{"compound": "LaCoGe3", "space_group": "I4mm", "system": "(100) surface, 8.6 Å film", "method": "HSE06 hybrid DFT", "remark": "doubtful: it includes the strain energy of another functional's geometry", "surface energy per unit area [J m⁻²]": 1.12}
{"compound": "Pd3AgCu2 (10-10) surface", "space_group": "P-3m1", "system": "9.4 Å thick", "method": "TM", "remark": "doubtful: it includes the strain energy of another functional's geometry", "surface energy per unit area [J m⁻²]": 1.97}
{"compound": "Nb2NiAl3 (10-10) surface", "space_group": "P63/mmc", "system": "4.4 Å thick", "method": "HSE06 hybrid DFT", "remark": "doubtful: it includes the strain energy of another functional's geometry", "surface energy per unit area [J m⁻²]": 2.26}
{"compound": "BaCu2Sb2 (100) surface", "space_group": "P4/nmm", "system": "4.6 Å thick", "method": "r2SCAN+SOC", "remark": "doubtful: it includes the strain energy of another functional's geometry", "surface energy per unit area [J m⁻²]": 0.58}
{"compound": "ScAgSe2", "space_group": "P-3m1", "system": "(10-10) surface, 13.4 Å film", "method": "MACE-MPA-0 (machine-learned potential)", "surface energy per unit area [J m⁻²]": 0.47}
{"compound": "Rh5CuAl4 (110) surface", "space_group": "P4/mmm", "system": "8.4 Å thick", "method": "SevenNet-l3i5 (machine-learned potential)", "surface energy per unit area [J m⁻²]": 1.68}
{"compound": "ScZr4Cu (110) surface", "space_group": "P4/mmm", "system": "6.7 Å thick", "method": "r2SCAN+SOC", "remark": "doubtful: it includes the strain energy of another functional's geometry", "surface energy per unit area [J m⁻²]": 1.58}
{"compound": "TiV3C2P2 (11-20) surface", "space_group": "P3m1", "system": "6.1 Å thick", "method": "r2SCAN meta-GGA", "surface energy per unit area [J m⁻²]": 2.59}
{"compound": "K2CdCl4 (100) surface", "space_group": "C2/m", "system": "22.9 Å thick", "method": "DFT-LDA", "remark": "doubtful: it includes the strain energy of another functional's geometry", "surface energy per unit area [J m⁻²]": 0.20}
{"compound": "LiNbOsSn (110) surface", "space_group": "F-43m", "system": "11.1 Å thick", "method": "PET-MAD-S 1.6 (machine-learned potential)", "surface energy per unit area [J m⁻²]": 1.55}
{"compound": "Hf2NiCu3Al2 (11-20) surface", "space_group": "P3m1", "system": "10.4 Å thick", "method": "r2SCAN+rVV10", "remark": "doubtful: it includes the strain energy of another functional's geometry", "surface energy per unit area [J m⁻²]": 2.35}
{"compound": "IrPt8", "space_group": "I4/mmm", "system": "(110) surface, 5.9 Å film", "method": "r2SCAN meta-GGA", "surface energy per unit area [J m⁻²]": 1.98}